Compound & Symmetry & System & measured & Method & Remark & Result \\
\hline
AgCuIn$_2$S$_4$ & I$\bar{4}$, #82 & neutral V$_{\mathrm{In}}$ (site 1 of 2), 32-atom supercell & - & GGA-PBE & - & mean outward displacement of first-shell atoms from the defect site -0.097 Å; max. displacement of host atoms 0.218 Å \\
Cd2V2O7 & C2/m & (110) surface, 16.3 Å film & - & rSCAN & - & E$_{vac}$ − E$_{CBM}$ 4.6 eV \\
CaCu$_2$Si$_2$(100) slab & I4/mmm, #139 & 6.1 Å thick layer & - & r²SCAN & - & work function Φ 4.1 eV \\
CuAl(11$\bar{2}$0) slab & R$\bar{3}$m, #166 & 8.2 Å thick layer & - & r²SCAN & - & average nearest-neighbor distance 2.541 Å; separation of the film's two opposite outermost atomic planes 6.997 Å; shortest nearest-neighbor distance 2.454 Å \\
magnesium metasilicate (MgSiO$_3$) & - & (100)-oriented slab, ca. 12 Å thick, in the ordered crystal's own setting & - & GGA-PBEsol & - & E$_{vac}$ − E$_{CBM}$ 3.2 eV \\
TiMoRe2 & Fm-3m & - & - & GGA-PBEsol & - & density of states within about 0.2 eV of the Fermi energy 0.396 states/eV per atom; Fermi-surface average of v$_F$ 4.124 10⁵ m/s \\
MgZnF$_4$(100) slab & Cmmm, #65 & 16.8 Å thick layer & - & GGA-PBE & - & VBM depth below vacuum 8.9 eV \\
HfSiC2 & P3m1 & - & - & GLLB-SC & - & calculated energy band gap 2.3 eV \\
TaNbAsP & Imm2, #44 & - & - & MACE-MPA-0 (machine-learned potential) & - & G$_{VRH}$ 112.6 GPa; Young's modulus E in the Hill approximation 284.8 GPa \\
Bi$_6$TeSe$_5$ & P3m1, #156 & neutral Se$_{\mathrm{Bi}}$ (site 1 of 6), 36-atom simulation cell, with respect to the elemental phases & - & PBE+D3(BJ) & - & defect formation energy -0.4 eV \\
Al2PSb & P3m1 & (11-20) surface, 8.2 Å film & - & PBE+D3(BJ) & doubtful: it includes the strain energy of another functional's geometry & specific surface energy 0.7 J/m^2 \\
RuPtCoAl$_3$ & P4mm, #99 & Cu$_{\mathrm{Ru}}$, 1 out of 4 & - & GGA-PBEsol & doubtful: the average over energy may be far from the value at the Fermi level itself, and can even change the other way & degree of spin polarisation around E$_F$ 2.48 % \\
chalcopyrite CuInSe2 & I-42d & (110) surface, 12.2 Å film & CuInSe2 (I-42d): electron affinity = 4.58 eV & r²SCAN & - & E$_{vac}$ − E$_{CBM}$ 4.4 eV \\
Na$_2$PdC$_2$(11$\bar{2}$0) slab & P$\bar{3}$m1, #164 & 6.7 Å thick layer & - & r²SCAN & - & specific surface energy 0.5 J/m^2 \\
Pt$_2$SSe$_3$ & Pm, #6 & 2D form, 2L & - & r2SCAN+rVV10 & - & cleavage energy 0.4 J/m^2 \\
Ga$_3$AlPAs$_3$ & Cm, #8 & - & - & r²SCAN & - & shortest nearest-neighbor distance 2.369 Å \\